Within PBEsol on r²SCAN geometries, Be impurity in cubic AlNi (Pm-3m) (rich limits from the elemental reference phases or the onset of spontaneous vacancy formation, neglecting secondary compound phases) (remark: the same calculation in r2SCAN missed its lab check; this route is in doubt) is found to have a Q (V_Ni mechanism, equilibrium, Ni-rich, from the most stable site) of 5.49 eV, an equilibrium E_a for Al-vacancy-assisted diffusion from the ground-state site, Ni-rich of 2.90 eV, an equilibrium E_a for Ni-vacancy-assisted diffusion from the ground-state site, Al-rich of 2.41 eV and a Q (V_Al mechanism, equilibrium, Al-rich, from the most stable site) of 4.29 eV. Cu impurity in trigonal Al3Ni2 (P-3m1) (rich limits from the elemental reference phases or the onset of spontaneous vacancy formation, neglecting secondary compound phases) was studied in RPBE on r²SCAN geometries (remark: the same calculation in r2SCAN missed its lab check), where its Q (V_Ni mechanism, equilibrium, Ni-rich, from the most stable site) equals 5.02 eV and its equilibrium E_a for Ni-vacancy-assisted diffusion from the ground-state site, Al-rich equals 2.94 eV. Fe impurity in orthorhombic Ni2Si (Pnma) (rich limits from the elemental reference phases or the onset of spontaneous vacancy formation, neglecting secondary compound phases) was studied in DFT-r2SCAN (remark: this method missed its lab check), where its Q (V_Ni mechanism, equilibrium, Ni-rich, from the most stable site) equals 3.05 eV and its equilibrium E_a for Ni-vacancy-assisted diffusion from the ground-state site, Si-rich equals 1.62 eV.